- monoclinic HfO2 (P21/c), Ba on Hf's site next to interstitial Cu, charge -3: DFT (r2SCAN) q_Bader(Hf) for one atom 2.9 Å from the defect center 2.56 e, q_Bader(O) for one atom 3.2 Å from the defect center -1.27 e, q_Bader(O) for one atom 3.4 Å from the defect center -1.34 e, q_Bader(O) for one atom 3.5 Å from the defect center -1.34 e, ⟨q_Bader⟩ over 2 O atoms at 3.8 Å from the defect centre -1.33 e, q_Bader(Hf) for one atom 3.9 Å from the defect center 2.49 e